Q: What does PBEsol on HSE06 bands + SOC give for Mg2SrS3 (P-3m1)?
A: The electron mobility at 300 K (mean over directions) is 53.51 cm²/(V s), the electron mobility at 300 K (in the basal plane) is 55.58 cm²/(V s), the electron mobility at 300 K (along c) is 49.37 cm²/(V s), the hole mobility at 300 K (mean over directions) is 34.30 cm²/(V s), the hole mobility at 300 K (in the basal plane) is 20.27 cm²/(V s) and the hole mobility at 300 K (along c) is 62.35 cm²/(V s).

Q: What does PBEsol on HSE06 bands + SOC give for NiAs-type MgSe (P6_3/mmc)?
A: The electron mobility at 300 K (mean over directions) is 124.1 cm²/(V s), the electron mobility at 300 K (in the basal plane) is 113.2 cm²/(V s), the electron mobility at 300 K (along c) is 145.8 cm²/(V s), the hole mobility at 300 K (mean over directions) is 20.01 cm²/(V s), the hole mobility at 300 K (in the basal plane) is 24.75 cm²/(V s) and the hole mobility at 300 K (along c) is 10.53 cm²/(V s).

Task: estimate the PBEsol on HSE06 bands + SOC result for ordered Mg0.75Zn0.25O (P4/mmm) (-4.5% uniaxial strain along [100]).
Answer: electron mobility at 300 K (mean over directions) 234.6 cm²/(V s), electron mobility at 300 K (along the stress) 240.4 cm²/(V s) and electron mobility at 300 K (across the stress, on average) 231.7 cm²/(V s)

Q: What does PBEsol on HSE06 bands + SOC give for zinc-blende Si0.5Ge0.5 (+1% uniaxial strain along [110])?
A: The electron mobility at 300 K (mean over directions) is 1260 cm²/(V s), the electron mobility at 300 K (along the stress) is 2041 cm²/(V s), the electron mobility at 300 K (across the stress, on average) is 869.6 cm²/(V s), the hole mobility at 300 K (mean over directions) is 2432 cm²/(V s), the hole mobility at 300 K (along the stress) is 1307 cm²/(V s) and the hole mobility at 300 K (across the stress, on average) is 2995 cm²/(V s).